DFT results

| Formula | Symmetry | System | Functional | Remark | Result |
|---|---|---|---|---|---|
| MnCo2Ni4Pt | Fmm2 | - | MGGAC | - | net magnetization 1.35 μB per atom |
| In6GaSb7 | P1 | neutral In vacancy (site 4 of 6), 28-atom cell, from the pure elements | r2SCAN+SOC | doubtful: it includes the strain energy of another functional's geometry | formation energy E_f 2.70 eV |
| Pt2Pd7 (10-10) surface | P-62m | 19.7-Å-thick slab | PBEsol | - | electronic density of states near the Fermi level (within about 0.2 eV) 2.039 states/eV per atom |
| TiVN (100) surface | P4/nmm | 4.5-Å-thick slab | r²SCAN | - | electronic density of states near the Fermi level (within about 0.2 eV) 0.582 states/eV per atom |